compound & space group & theory & reflectivity for light of wavelength 450 nm [%] & reflectivity for light of wavelength 550 nm [%] & reflectivity for light of wavelength 633 nm [%] & reflectivity for light of wavelength 650 nm [%] \\
\hline
Ir5B4 & P63/mmc & r2SCAN & 49 & 45 & 51 & 52 \\